DFT results

amorphous SiO₂ with 4.1 OH/nm², band of the umbrella of CH3 bonded to C (one mode per cell) at the reacting site before the step O-H* + O-Si(nPr)Cl2* → (O)2Si(nPr)Cl* + HCl (earlier: Si(nPr)Cl3 binds at O-H and loses Cl as HCl), A_cell = 1.5 nm² / r²SCAN+rVV10 (remark: such values missed their lab check in r2SCAN+rVV10; one small patch, and a learned potential made the glass) / wave number (harmonic): 1397 cm^-1